At the GGA-PBEsol level, a substitutional vanadium impurity at the Ti site in TiHf₂C₃ [P3̄m1, No. 164] (sublattice concentration 1/4) shows an electronic DOS in a window of about ±0.4 eV centered on the Fermi energy of 0.216 states/eV per atom.
At the r²SCAN level, a neutral Nb-site vacancy (V_Nb) (site 1 of 2) in Nb₂TaHfC₄ [P4mm, No. 99] (32-atom host supercell) shows an electronic DOS in a window of about ±0.4 eV centered on the Fermi energy of 0.261 states/eV per atom.
According to GGA-PBEsol, NaTiO2 [R3m] has an electronic DOS in a window of about ±0.4 eV centered on the Fermi energy of 0.458 states/eV per atom.
According to GGA-PBEsol, AlTi₂C MAX phase has an electronic DOS in a window of about ±0.4 eV centered on the Fermi energy of 0.391 states/eV per atom.
According to GGA-PBE, a substitutional Mn impurity at the Nb site (Mn_Nb) in CoRu₅NbTa [Immm, No. 71] (sublattice concentration 1/4) has an electronic DOS in a window of about ±0.4 eV centered on the Fermi energy of 1.121 states/eV per atom, a total magnetization of the cell of 0.271 μ_B and a maximum site-projected spin moment of 1.626 μ_B.
At the GGA-PBE level, neutral interstitial Te (Teᵢ) in GeSb₂Te₄ [R3̄m, No. 166] (28-atom host supercell) shows an electronic DOS in a window of about ±0.4 eV centered on the Fermi energy of 0.475 states/eV per atom.
According to r²SCAN, a neutral Ga-site vacancy (V_Ga) in MAX-phase GaMo₂C (32-atom host supercell) has an electronic DOS in a window of about ±0.4 eV centered on the Fermi energy of 0.535 states/eV per atom.
According to rev-vdW-DF2, PtSSe [P3m1, No. 156] has an electronic DOS in a window of about ±0.4 eV centered on the Fermi energy of 0.197 states/eV per atom.